r2SCAN-D4/SMD//B3LYP-D4 run on Si–Ge bond cleavage in SiF3-Ge(SiH3)3 (a cluster model of SiGe) by F⁻ in aqueous solution, plus 3 explicit H2O, etchant conc. 1 M, proceeding associatively (remark: this method missed its lab check) finished: TS5 Gibbs free energy w.r.t. reactants at infinite separation (H transfer, 25 °C) = -33.9 kJ/mol, product-complex free energy at 25 °C, referenced to the free reactants = -106.5 kJ/mol
LC-ωPBE-D3(BJ)/SMD//B3LYP-D4 run on rupture of the Zr–N linkage of ZrF3-NHZr(OH)3, a molecular model of the oxidised zirconium nitride surface, by the F⁻ anion in aqueous medium, plus 3 explicit H2O, etchant conc. 1 M, route beginning with attachment of the incoming group to the metal (remark: this method missed its lab check; the metal has fewer neighbors than in many solids, so may react far more easily than its film; the metal may hold too few waters; ωB97M-V's barriers on metals are below measured ones; forms with a further bridge, which can be much lower, were left out) finished: log10 of the per-bond transition state theory rate in s⁻¹ at 25 °C in 1 M etchant = -1.5
rev-vdW-DF2 run on bare Ru(0001) substrate, ordered monolayer of the alkyne C12H5F17 (R-C≡CH → RCC* + ½ H2, R = 1H,1H,2H,2H-perfluorodecyl), coverage 2.27 molecules nm⁻², 1 per surface cell (remark: this kind of calculation missed its lab check; such tilts were far too large) finished: tail tilt angle θ from the surface normal = 52 deg
r²SCAN run on Nb4N3 (I4/mmm), Mn migration by the interstitial mechanism (remark: not checked against measurements; a lower path may be missing) finished: migration energy for three-dimensional diffusion = 2.28 eV, highest saddle-point energy along the Mn diffusion path relative to bulk Mn = 6.72 eV
DD-PBE0 on HSE06 geometries run on tetragonal rutile tin dioxide, Sn-site Bi (Bi_Sn), charge 0, spin 1/2, about D2h symmetry, nucleus: Sn with 6 O at 2.05 to 2.08 Å, 3.25 Å from the atom with the most spin, mean of 2 alike finished: spin density integrated over the atom's Voronoi cell = 0.002 electrons
r2SCAN+rVV10 run on missing O atom at the (010) 180° domain wall of ferroelectric orthorhombic Hf0.5Zr0.5O2 (space group Pca2₁), with the tetragonal pattern kept and the polar layers in register, cations ordered in planes that alternate along c, at -1% biaxial strain across the polar axis, charge 0, defect at (0.25, 0.75, 0.25) of the non-polar parent's cell, 3-fold O site, one defect per 53 Å² of wall (remark: not checked against measurements; the wall slides freely from some places; the wall is held partway through a step, so it depends on the defects' spacing) finished: energy of attraction between the defect and the domain wall (negative if they repel) = 0.131 eV
PBEsol at r2SCAN's lattice run on orthorhombic hafnium oxide (Pca21), N–Y complex (N_O–Y_Hf), charge state +1, 3-fold coordinated O site, C1 symmetry finished: d(N–O) at the defect = 1.371 Å
RPBE run on Al substituting for Ru at the Σ3 (112)[1-10] symmetric tilt grain boundary in CsCl-type RuAl, GB solute coverage = 1.15 atoms nm⁻² (remark: not checked against measurements) finished: E_seg (best site, relative to the matching site in bulk RuAl, negative if bound) = -0.51 eV
LAK on r2SCAN geometries run on amorphous Ga-Zn oxide (Ga:Zn = 1:1), O atom (bonded to 2 Ga and 1 Zn; 2.68 Å from the defect) at an O vacancy (charge 0; the missing O was bonded to 3 Ga; nearest metals Ga at 1.5 Å, Ga at 1.9 Å, Ga at 2.1 Å, Zn at 3.2 Å and Zn at 3.6 Å) (remark: such values missed their lab check; a learned potential made the glass; includes a lasting rearrangement of the glass) finished: ¹⁷O quadrupole coupling constant (C_Q) = 5.78 MHz
r²SCAN run on amorphous indium gallium zinc oxide with an atomic ratio of In:Ga:Zn = 1:3:6, Zn atom (bonded to 5 O; 3.57 Å from the defect) at an O vacancy with one H 3.7 Å away (charge -1; as H on metal; the missing O was bonded to 1 Ga and 3 Zn; the metals nearest to the vacant site are Ga at 1.3 Å, Ga at 1.7 Å, Zn at 2.3 Å, Zn at 3.3 Å and Zn at 3.4 Å) (remark: not checked against measurements; a learned potential made the glass; metals trap two of the electrons, and in HSE06 such forms are almost never as stable as charge +1; without the cell's charged background, about 0.2 eV higher per unit of positive charge; with the core hole its sign may differ) finished: Zn 1s XPS binding energy shift (initial-state approximation) referenced to the mean of all Zn sites in the defect-free film = -0.36 eV, initial-state contribution to the Zn 1s binding energy shift, referenced to the same atom with no defect present = -0.03 eV
HSE06 on r2SCAN geometries run on a-Ga-Zn-O (cation ratio Ga:Zn = 1:2), O atom (bonded to 2 Ga and 2 Zn; 3.73 Å from the defect) at an O vacancy (charge +2; the missing O was bonded to 4 Zn; nearest metals Zn at 2.2 Å, Zn at 2.6 Å, Zn at 2.8 Å, Ga at 3.1 Å and Zn at 3.3 Å) (remark: such values missed their lab check; a learned potential made the glass; includes a lasting rearrangement of the glass) finished: ¹⁷O quadrupole coupling constant (C_Q) = 2.34 MHz
RPBE run on diffusion of the pair of substitutional Sb and a vacancy on Si sites along the (101) twin boundary in MnP-type NiSi (remark: not checked against measurements) finished: E_seg relative to the same defect in bulk NiSi (negative = bound) = -0.35 eV
r²SCAN run on wurtzite-type GaN with gadolinium substituted on 33.3% of the cation sites, (0001) film with ε_xx = ε_yy = +3% in the film plane, one Ga32Gd16N48 SQS supercell, all dipoles reversed together via the layered hexagonal structure finished: half the switched polarization along c = 93.3 μC cm⁻²
r2SCAN+rVV10 run on an SnS-type monolayer of PbSnTe2 (Sn and Te above, Pb and Te below), in a form with no polar shift, on its own relaxed lattice (remark: not checked against measurements) finished: energy relative to the polar phase = 4.43 meV per 4-atom cell
r2SCAN+rVV10 run on SiO2(0001) α-quartz slab, initially clean with siloxane termination, following replacement of oxygen by chlorine (0.7 O nm⁻², 2 Cl for each), reaction O(surface) + Cl2(g) → 2 Cl(surface) + 1/2 O2(g), cell area 1.44 nm² (remark: not checked against measurements; a rebuilt layer, which a real surface needn't reach) finished: average ΔE of reaction over the coverage range from zero to the present coverage = 0.64 eV
HSE06 run on monoclinic ZrO2 (P21/c), Cl on O's site next to Ge on Zr's site, in its lowest form at each charge (remark: not checked against measurements) finished: ΔE_form at ε_vol = -1.5% (hydrostatic), q = -1, E_F at VBM = 200 meV, ΔE_form at ε_vol = +1.5% (hydrostatic), q = -1, E_F at VBM = -229 meV, ΔE_form (+2% biaxial strain, (001) plane, q = -1, E_F at VBM) = -557 meV, ΔE_f (q = -1, E_F = E_VBM) at -1% strain under uniaxial stress along [100] = 55 meV, ΔE_f (q = -1, E_F = E_VBM) at +1% strain under uniaxial stress along [100] = -71 meV
r²SCAN run on bare C54-TiSi2(001), recoil ejection of Si from the surface, kick along the outward normal to the Si atom, which has 4 Si-Ti and 3 Si-Si bonds to the surface and is outermost, 1.57 nm² cell at 0 K finished: ⟨d(Si-Ti)⟩ to the surface before the kick = 2.71 Å, mean length of the Si-Si bonds anchoring it to the surface, before the kick = 2.60 Å, net atomic charge from Bader analysis of the Si atom about to be kicked = -0.56 e, mean Bader charge on the bonded Si neighbors before the kick = -0.60 e, mean Bader charge on the bonded Ti neighbors before the kick = 1.18 e
r²SCAN run on cubic zinc sulfide, S-site P (P_S), charge +3, C1 symmetry, local vibrational mode: the highest of 4 found about its light atoms, mainly a stretch of S-P (remark: the defect has a further local mode, which wasn't calculated; the cell may be too small) finished: kinetic energy distribution (KED) fraction for the P atom in the defect = 0.60, squared amplitude of the normalised mass-weighted eigenvector on one S atom at a distance of 2.17 Å from the defect P = 0.33, fraction of the mode's kinetic energy on a Zn atom 2.34 Å from the defect's P atom = 0.04, angular deviation from ⟨100⟩ of the motion of the phosphorus atom in the defect = 26 deg
RPBE//rev-vdW-DF2 run on surface reaction OCHCH2CO_ads → CHCH2CO_ads + O_ads on single-crystal Ir(100) finished: forward activation barrier from the adsorbed reactant = 0.72 eV
HSE06 run on gallium nitride, Li–P complex (Li_Ga–P_N), charge +1, spin 1/2, about C1 symmetry, nucleus: Li with 3 N at 1.88 to 2.00 Å, 1 P at 2.28 Å and 3 Ga at 2.49 to 2.72 Å, part of the defect, 2.28 Å from the atom with the most spin (remark: this charge is never the stable one) finished: a_iso(⁷Li) = 6.96 MHz, lithium-7 axial hyperfine parameter (A∥ − a_iso)/2 = 1.16 MHz, ⁷Li quadrupole coupling constant (QCC) = -0.42 MHz, asymmetry parameter of the electric-field-gradient (EFG) tensor = 0.88, spin density integrated over the atom's Voronoi cell = 0.019 electrons, l = 0 projected spin population in the atom's PAW sphere = 0.001 electrons
r2SCAN+rVV10 run on CF2 adsorbed at a fluorinated α-Al2O3(0001) surface carrying 5.1 singly coordinated and 5.1 bridging F atoms per nm², associative (non-dissociative) adsorption at 0.73 nm⁻² (remark: not checked against measurements) finished: E_slab+ads − E_slab − E_ads,free = -1.11 eV
RPBE on rescaled r2SCAN geometries run on Ta (P42/mnm), H migration by the interstitial mechanism (remark: the same calculation in r2SCAN missed its lab check on activation energies) finished: diffusion barrier along [001] without ZPE correction = 0.45 eV, E_m along [001] (incl. r2SCAN ZPE) = 0.44 eV
LC-ωPBE-D3(BJ)/SMD//B3LYP-D4 run on aqueous W-O scission with H2O2 as the etching species (no O-O cleavage, WO2(OH)-OWO2OH cluster for WO3), plus 3 explicit H2O, etchant conc. 1 M, route beginning with attachment of the incoming group to the metal (remark: this method missed its lab check; includes the metal's uptake of water; the metal may hold too few waters; forms with a further bridge, which can be much lower, were left out) finished: Gibbs free energy of the third intermediate (bond intact, new non-water ligand on the metal) relative to the separated reactants at 25 °C = -52.0 kJ/mol, G(TS4) − G(separated reactants) for H transfer at 25 °C = 3.3 kJ/mol, relative Gibbs energy of intermediate 4 with respect to the separated reactants, with the bond intact and a new group other than water on the metal, at 25 °C = -34.8 kJ/mol, Gibbs energy at 25 °C of the fifth transition state, in which the tungsten–oxygen bond breaks, measured from the separate reactants = -11.4 kJ/mol, product-complex free energy at 25 °C, referenced to the free reactants = -22.9 kJ/mol
rev-vdW-DF2 run on Br atom transfer from adsorbed MoBr3 to the Si-terminated Mo5Si3(110) surface, leaving MoBr2* (remark: this method missed its lab check) finished: forward activation barrier from the adsorbed reactant = 0.46 eV
HSE06-D3(BJ)//r2SCAN+rVV10 with a CCSD(T) cluster correction run on fluorine-passivated Si(100)-2×1 surface with one fluorine atom on each dimer atom, etch step (*Si)2(*SiF)Si• + SF4(g) → (*Si)2(*SiF)SiF + SF3(g) (the dangling bond taking F from SF4), in-plane cell area of 1.18 nm² (remark: this method missed its lab check on barriers; a structure isn't fully relaxed; semilocal DFT tends to lower or remove radicals' barriers) finished: overall energy barrier (largest increase from any state to a subsequent one, including desorption) = 0.35 eV
HSE06 on r2SCAN geometries run on amorphous indium gallium zinc oxide with an atomic ratio of In:Ga:Zn = 3:1:1, In atom (bonded to 6 O; 3.57 Å from the defect) at an O vacancy (charge +2; the missing O was bonded to 1 In and 2 Ga; nearest metals Ga at 2.1 Å, Ga at 2.2 Å, In at 2.8 Å, In at 3.4 Å and In at 3.5 Å) (remark: such values missed their lab check, which had only other elements; a learned potential made the glass; the sign means little, as η is near 1) finished: nuclear quadrupole interaction constant C_Q(¹¹⁵In) = 180 MHz
ωB97X-D3(BJ) run on gaseous ScCl2(OSiMe3)⁺, doublet, cation of: dichloro(trimethylsiloxo)scandium finished: zero-point vibrational energy (ZPVE) = 3.153 eV
ωB97M-V//r2SCAN+rVV10 run on β-ZrF4(100) with one added ZrF4 unit, reaction Zr(CH3COO)4* → Zr(CH3COO)4(g) at the added Zr atom (originally bonded to 6 F), 1.54 nm² cell (remark: not checked against measurements; a state may be metastable) finished: ΔE_des of the etch product = 3.93 eV
LC-ωPBE-D3(BJ)/SMD//B3LYP-D4 run on Si-O bond-breaking step in wet etching of low-k OSG (modeled by the Si(CH3)F2-OSiH3 cluster) by HF plus H3O⁺ in water, associative reaction path, 1 M etchant as a preformed complex, 3 added explicit waters (remark: this method missed its lab check) finished: Gibbs free energy of the reactant complex relative to the separated reactants at 25 °C = 40.7 kJ/mol, ΔG‡(TS1) vs. separated reactants (Si–F formation + H transfer, 25 °C) = 69.7 kJ/mol, G(first intermediate, adduct) − G(separated reactants) at 25 °C = 66.3 kJ/mol, free energy of the second transition state (2 hydrogen transfers) with respect to the isolated reactants at 25 °C = 63.5 kJ/mol, Gibbs free energy of the second intermediate (adduct) relative to the separated reactants at 25 °C = 52.7 kJ/mol, G(TS3, Si-O breaking) − ΣG(isolated reactants) at 25 °C = 63.1 kJ/mol
LAK on r2SCAN geometries run on InSb (F-43m) with Se replacing 1.56% of the Sb atoms (2.3×10²⁰ cm⁻³), periodic doping, neutral charge state, lattice vectors held at pristine r2SCAN+rVV10 values, SOC off (remark: the same calculation in HSE06 missed its lab check) finished: optical bandgap increase with E_F raised rigidly in the undoped host bands to give the same electron count = 0.809 eV, optical mass m_opt of the unperturbed host bands filled to the same electron concentration = 0.165 m_e, unscreened plasma energy of the undoped host in the rigid-band approximation at the same electron concentration = 1.37 eV
RPBE//rev-vdW-DF2 run on H* release from Mo((CH3)3CN)2(N(CH3)2)2* to form Mo((CH3)3CN)2(CH3NCH2)(N(CH3)2)* on Mo(321) bearing a coadsorbed Al layer of 5.4 atoms per nm², A = 1.67 nm² (remark: the reactant is unbound in this method, so this means little) finished: forward activation barrier from the adsorbed reactant = 0.50 eV
TASK on r2SCAN geometries run on AlP (F-43m) with Si on 6.25% of the P sites (1.5×10²¹ cm⁻³), periodic array of neutral dopants, at the undoped r2SCAN lattice, no spin-orbit coupling (remark: not checked against measurements; its carriers are neither clearly free nor bound; the valence band edge is ill-defined) finished: mean energy of the Si p level in the valence band relative to the VBM = -0.06 eV, bottom of the Si p level in the valence band (above the valence band edge) = -0.23 eV, upper bound of the Si p resonance in the valence band relative to the VBM = 0.14 eV, percentage filling of the Si-p level within the valence band = 100 %, share on Si of the Si p level in the valence band = 29 %